Simulation summary

- ordered Mg0.4Hg0.2Cd0.4S (I-4m2, No. 119), at p = 1.5 GPa: DFT-HSE06 theoretical smallest direct gap 2.187 eV
- Rb2NaIrCl6 (I4/m, No. 87): DFT-r2SCAN bulk modulus 26 GPa
- TaAuAl (P4/nmm): PET-OMat-S (machine-learned potential) formation energy -0.26 eV per atom
- Mg5C (R-3m, No. 166): HISS theoretical band gap 0.00 eV
- Cu10InSn (C2/m, No. 12), (010) biaxial strain, ε = -0.8%: r²SCAN+SOC density of states within about 0.4 eV of the Fermi level 0.269 states/eV per atom
- ordered Sc0.5Al0.5N (P3m1, No. 156), uniaxial strain ∥ [11-20]: -2.25%, transverse dimensions constant: OFR2 energy relative to the unstrained cell 5.198 meV/atom, uniaxial stress, positive in tension -6.459 GPa
- NaH2N (P21/m, No. 11): evGW0@r²SCAN theoretical smallest direct gap 5.073 eV
- Ag2Ni5 (I4/mmm): DFT-PBEsol net magnetic moment 0.38 μB per atom